Calculated properties

a collision-limit estimate on ωB97M-V//PBE0-D3(BJ) with Lindemann falloff gives the gas-phase reaction IrO2 → IrO + O (remark: not checked against measurements; spin-orbit coupling is treated only roughly) a log10 of an upper bound on the rate constant in s⁻¹ (300 °C, in 100 Pa of N2) of -37.7.

a collision-limit estimate on ωB97M-V//PBE0-D3(BJ) with Lindemann falloff gives the gas-phase reaction IrF5 → IrF4 + F (remark: not checked against measurements) a log10 of an upper bound on the rate constant in s⁻¹ (300 °C, in 100 Pa of N2) of -0.5.

a collision-limit estimate on r2SCAN-D4//PBE0-D3(BJ) with Lindemann falloff predicts that the gas-phase reaction CH3C(O)CHO → OCHCO + CH3 (remark: not checked against measurements) has a log10 of an upper bound on the rate constant in s⁻¹ (300 °C, in 100 Pa of N2) of -9.2.

a collision-limit estimate on PBE0-D3(BJ) with Lindemann falloff gives the gas-phase reaction Ti(CH3CH(CH3)O)4 → Ti(CH3CH(CH3)O)3(CH3CHO) + CH3 (remark: not checked against measurements) a log10 of an upper bound on the rate constant in s⁻¹ (300 °C, in 100 Pa of N2) of -10.2.

a collision-limit estimate on PBE0-D3(BJ) with Lindemann falloff predicts that the gas-phase reaction CH3C(NH)NH2 → NH2CNH + CH3 (remark: not checked against measurements) has a log10 of an upper bound on the rate constant in s⁻¹ (300 °C, in 100 Pa of N2) of -14.7.

a collision-limit estimate on ωB97M(2)//PBE0-D3(BJ) with Lindemann falloff gives the gas-phase reaction Al(CH3)ClI → AlClI + CH3 (remark: not checked against measurements) a log10 of an upper bound on the rate constant in s⁻¹ (300 °C, in 100 Pa of N2) of -14.2.

a collision-limit estimate on PBE0-D3(BJ) with Lindemann falloff predicts that the gas-phase reaction AlH2(MeCp) → AlH2 + MeCp (remark: not checked against measurements) has a log10 of an upper bound on the rate constant in s⁻¹ (300 °C, in 100 Pa of N2) of -10.6.

a collision-limit estimate on PBE0-D3(BJ) with Lindemann falloff gives the gas-phase reaction Rh(hfac)(CO)2 → Rh(CO)2 + hfac (hfac: hexafluoroacetylacetonate) (remark: not checked against measurements) a log10 of an upper bound on the rate constant in s⁻¹ (300 °C, in 100 Pa of N2) of -16.5.

a collision-limit estimate on ωB97M(2)//PBE0-D3(BJ) with Lindemann falloff predicts that the gas-phase reaction MoOI4 → MoI4 + O (remark: not checked against measurements) has a log10 of an upper bound on the rate constant in s⁻¹ (300 °C, in 100 Pa of N2) of -25.6.

a collision-limit estimate on CCSD(T)//PBE0-D3(BJ) with Lindemann falloff gives the gas-phase reaction Ir(EtCp)(cod) → Ir(EtCp) + cod (cod: 1,5-cyclooctadiene) (remark: not checked against measurements; the products need a change of spin) a log10 of an upper bound on the rate constant in s⁻¹ (300 °C, in 100 Pa of N2) of -23.8.

a collision-limit estimate on CCSD(T)//PBE0-D3(BJ) with Lindemann falloff predicts that the gas-phase reaction Al(CH3CH(CH2)CH3)I2 → Al(CH3CHCH2)I2 + CH3 (remark: not checked against measurements) has a log10 of an upper bound on the rate constant in s⁻¹ (300 °C, in 100 Pa of N2) of -10.8.

a collision-limit estimate on ωB97M-V//PBE0-D3(BJ) with Lindemann falloff gives the gas-phase reaction Al(CH3CH(CH2)CH3)3 → Al(CH3CH(CH2)CH3)2 + CH3CH(CH2)CH3 (remark: not checked against measurements) a log10 of an upper bound on the rate constant in s⁻¹ (300 °C, in 100 Pa of N2) of -9.9.